Formula & Case & Method & Remark & Result \\
\hline
an isolated pair of neutral Al and Zr atoms & lowest electronic state found, relative to the separate atoms & scalar-relativistic PBE0 & not checked against measurements & pair interaction energy at an interatomic distance of 0.2 Å 9720.3 eV; pair interaction energy at an interatomic distance of 0.25 Å 5992.6 eV; pair interaction energy at an interatomic distance of 0.3 Å 3901.7 eV; pair interaction energy at an interatomic distance of 0.35 Å 2677.9 eV; pair interaction energy at an interatomic distance of 0.4 Å 1923.4 eV; pair interaction energy at an interatomic distance of 0.45 Å 1421.1 eV \\
pair of neutral Ga and Pd atoms in vacuum & lowest electronic state found, relative to the separate atoms & scalar-relativistic LDA & not checked against measurements & pair interaction energy at an interatomic distance of 1.3 Å 34.59 eV; pair interaction energy at an interatomic distance of 1.4 Å 19.93 eV; pair interaction energy at an interatomic distance of 1.5 Å 10.70 eV; pair interaction energy at an interatomic distance of 1.6 Å 4.888 eV; pair interaction energy at an interatomic distance of 1.8 Å -0.987 eV; pair interaction energy at an interatomic distance of 2 Å -3.060 eV \\